Compound & Space group & Case & Functional & Remark & Result & lab value \\
\hline
YScGa2 & Amm2 & - & SevenNet-0 (machine-learned potential) & - & volume 22.2 Å³/atom & - \\
In2S3 & R-3c & +1% biaxial strain in the (10-10) plane, other dimensions held & hybrid DFT (HSE06) & - & calculated band gap 1.28 eV & unstrained In2S3 (I41/amd): band gap = 2.1 eV \\
TaNi2Al & Fm-3m & -0.5% biaxial strain in the (001) plane & PET-MAD-S 1.6 (machine-learned potential) & - & volume 13.0 Å³/atom & - \\
HfNi₂Si₂ & I4/mmm, tetragonal & at 10 GPa & DFT-PBEsol & - & volume 12.6 Å³/atom & - \\
Al₃As₈Ga₅ & P3m1, trigonal & - & DFT-PBEsol & - & calculated band gap 0.73 eV & - \\
Cs2GaCl5 & I4mm & - & hybrid DFT (HSE06) & - & mean electron mass 0.63 m_e & - \\
Ca₂H₅Ir & I4mm, tetragonal & - & HSE12s & - & calculated smallest direct gap 1.549 eV; hole mass (harmonic mean over directions) 1.050 m_e & - \\
Be₂Cd₂Se₃Te & Pm, monoclinic & - & hybrid DFT (HSE06) & - & calculated smallest direct gap 1.538 eV & - \\
C₄MoSiW₂ & P3m1, trigonal & - & hybrid DFT (HSE06) & - & energy of formation 0.46 eV/atom & - \\
AgAuCaIn & F4̄3m, cubic & - & DFT-PBEsol & - & volume 20.6 Å³/atom & - \\
CsKH4N2 & Pm & - & DFT (r2SCAN) & doubtful & hole mass (harmonic mean over directions) 1.931 m_e & - \\
BaCaBi2O4I2 & Amm2 & - & MS1 & doubtful: it includes the strain energy of another functional's geometry & energy of mixing from CaBiO2I and BaBiO2I in the Cmcm structure 10.63 meV/atom & - \\
Cu₅Pd & Cmmm, orthorhombic & - & hybrid DFT (HSE06) & - & density of states within about 0.2 eV of the Fermi level 0.230 states/eV per atom & - \\
Ni₃Si₃Ti₂Zr & P3m1, trigonal & - & hybrid DFT (HSE06) & - & energy of formation -0.85 eV/atom & - \\
LaSi₄Ti₂ & I4/mmm, tetragonal & on the lattice of LaTi2Ga4 & DFT (r2SCAN) & - & mean distance to the nearest neighbour 2.692 Å; mean distance from the Si site to its 11 nearest neighbours 2.932 Å & - \\
InNiRuSc & F4̄3m, cubic & - & DFT-PBEsol & - & phonon-limited resistivity at 300 K 14.4 μΩ cm & - \\